Calculated properties

Ge (germanium), Bi_Ge–H_i, at the measured lattice, charge 0, C3v symmetry, local vibrational mode: the 2nd highest of 2, a bend or wag of H across its bond to Ge, 2-fold degenerate
functional: r²SCAN
remark: the cell may be too small
KE(defect H)/KE(mode): 0.99

monoclinic hafnium oxide, Al_Hf–S_O, charge +3, at a 3-fold site of O, C1 symmetry, local vibrational mode: the 2nd highest of 2, mainly a stretch of O-S
functional: r²SCAN
remark: may lie within the host's longitudinal optical band
fractional contribution to the kinetic energy of the mode from one oxygen atom located 1.60 Å from the defect sulfur: 0.62
KE(defect S)/KE(mode): 0.26

wurtzite AlN (P63mc), Sc on Al's site next to interstitial N, charge -1, Cs symmetry, local vibrational mode: the highest of 2
functional: r²SCAN
KE(defect N)/KE(mode): 0.45
mode kinetic energy fraction on N at 1.48 Å from the defect's N: 0.45
kinetic energy fraction of the mode localized on an Al atom near the defect: 0.04
fractional contribution to the kinetic energy of the mode from one aluminum atom located 1.76 Å from the defect nitrogen: 0.04
tilt of the defect N atom's oscillation direction away from the c-axis: 78 deg

4H-silicon carbide, B_Si–O_i, 4H polytype, charge -1, Cs symmetry, local vibrational mode: the 4th highest of 5, in a phonon gap
functional: r²SCAN
kinetic energy distribution (KED) fraction for one carbon atom 1.73 Å from the defect's boron: 0.35
kinetic energy distribution (KED) fraction for one carbon atom 1.72 Å from the defect's boron: 0.22
KE(defect B)/KE(mode): 0.21
tilt of the defect B atom's oscillation direction away from the c-axis: 90 deg

ZrSiO4 (zirconium silicate) (I41/amd, no. 141), Al_Si–H_i, charge 0, C1 symmetry, local vibrational mode: the 3rd highest of 4, a bend or wag of H across its bond to O, in a phonon gap
functional: r²SCAN
KE(defect H)/KE(mode): 0.74
fractional contribution to the kinetic energy of the mode from one oxygen atom located 0.98 Å from the defect hydrogen: 0.12
tilt of the defect H atom's oscillation direction away from the c-axis: 20 deg

monoclinic gallium oxide, Mg_Ga–N_O, charge +3, at a 6-fold site of Ga and a 3-fold site of O, C1 symmetry, local vibrational mode: the 2nd highest of 2, an asymmetric O-N-O stretch
functional: r²SCAN
KE(defect N)/KE(mode): 0.63
fractional contribution to the kinetic energy of the mode from one oxygen atom located 1.36 Å from the defect nitrogen: 0.18
fractional contribution to the kinetic energy of the mode from one oxygen atom located 1.35 Å from the defect nitrogen: 0.13

rhombohedral lanthanum aluminate, Mg_Al–H_i, charge -2, C1 symmetry, local vibrational mode: the highest of 3
functional: r²SCAN
remark: may depend on the cell's size and k-points
KE(defect H)/KE(mode): 0.99
tilt of the defect H atom's oscillation direction away from the c-axis: 55 deg

GaN (gallium nitride), As_N–Be_i, charge +2, Cs symmetry, local vibrational mode: the 2nd highest of 7
functional: r²SCAN
remark: may lie within the host's longitudinal optical band
KE(defect Be)/KE(mode): 0.43
fractional contribution to the mode's kinetic energy from the larger contributor of 2 nitrogen atoms 1.71 Å from the defect's beryllium: 0.11
kinetic energy distribution (KED) fraction for the more weakly contributing of 2 N atoms located 1.71 Å from the defect Be: 0.07
tilt of the defect Be atom's oscillation direction away from the c-axis: 88 deg

Si (silicon), Sn_Si–C_i, charge -1, Cs symmetry, local vibrational mode: the highest of 4 found about its light atoms
functional: r²SCAN
remark: the defect has a further local mode, which wasn't calculated
KE(defect C)/KE(mode): 0.82
kinetic energy fraction of the mode localized on the larger contributor of the 2 Si neighbors at 1.79 Å from the defect C: 0.08
fraction of the mode's kinetic energy on a Si atom 1.79 Å from the defect's C atom (smaller fraction of 2 such atoms): 0.05
kinetic energy distribution (KED) fraction for one silicon atom 1.76 Å from the defect's carbon: 0.04
angular deviation from ⟨111⟩ of the motion of the carbon atom in the defect: 16 deg